First-principles data

Formula & Space group & Theory & Average volume per atom [A^3/atom] \\
\hline
magnesium cadmium oxide MgCd$_4$O$_5$ & C2/m & HSE06 & 12.3 \\
Sc3Pt8In19 & P63/mmc & r2SCAN & 21.5 \\